Computed values

monoclinic BiBaSb (P21/m, no. 11) by vdW-DF-cx → cell volume per atom 34.8 Å^3/atom
L12 AuCu3(110) (Pm-3m, no. 221) by r2SCAN → γ_surf 1.54 J/m^2
Zr3Rh3In (Cmcm) by r2SCAN → ω_log (r2SCAN) 11.6 meV, clean-limit London penetration depth 70 nm, coherence length ξ of the defect-free superconductor calculated with the r2SCAN functional 740 nm, λ⟨ω²⟩ (r2SCAN) 97 meV²
Ag2In2TeS3 (C2) by a photodiode's simulation (drift-diffusion, with HSE06's gap and carriers and r2SCAN+rVV10's spectrum) → photodiode 3 dB bandwidth 12.73 GHz, efficiency-bandwidth product 2.93 GHz, saturation photocurrent density 3399.5 A/cm²